formula & symmetry & case & method & result \\
\hline
monoclinic Cd3 S3 Se2 Te1 Zn3 & Cm & - & DFT-r2SCAN & mean atomic volume 24.9 A^3/atom \\
hexagonal Ni1 P2 W1 & P6$_{3}$/mmc & (10-10) slab, 14.4 Å film & DFT-HSE06 & calculated energy gap 0.00 eV \\